Calculated properties

When AlSe2 [P-3m1] is calculated with r²SCAN+rVV10 (remark: doubtful: it includes the strain energy of another functional's geometry), the total energy with respect to the P1 structure is 112.5 meV atom⁻¹.

When O2Se [Fm-3m] is calculated with RPA@r²SCAN (remark: doubtful: it includes the strain energy of another functional's geometry), the total energy with respect to the P1 structure is 788.6 meV atom⁻¹.